* NaGeBr₃ in R-3, no. 148: DFT-HSE06 calculated band gap 4.08 eV
* CaPa2N4 in Pnma: DFT-r2SCAN calculated band gap 1.98 eV
* HfSiTe in P4/nmm, no. 129: DFT-r2SCAN density 8.06 g/cm³, energy above competing phases -10 meV/atom, cohesive energy 5.25 eV/atom, states at Fermi level 0.22 per eV per atom; vs lab value: density = 8.47 g/cm³ (calculated from lattice parameters)
* BaZnAsP in Imm2, no. 44: r²SCAN+rVV10 density 5.41 g/cm³, energy above competing phases 30 meV/atom, cohesive energy 3.51 eV/atom
* Th₃SiN in Cmcm, no. 63: DFT-r2SCAN density 10.49 g/cm³, cohesive energy 6.40 eV/atom, states at Fermi level 0.656 per eV per atom
* Mg2TeI2 in R-3m: r²SCAN+rVV10 volume 31.0 Å³ per atom
* Cd₃SnTe in R3m, no. 160: r²SCAN+rVV10 magnetic moment 0.00 μB per atom
* KCuP in P6₃/mmc, no. 194: r²SCAN+rVV10, for the best-conducting or the mean polarisation photon energy at which transitions between bands give an ε2 of 1 for the best-conducting or the mean polarisation 0.74 eV, energy of the lowest plasmon for the best-conducting or the mean polarisation 2.24 eV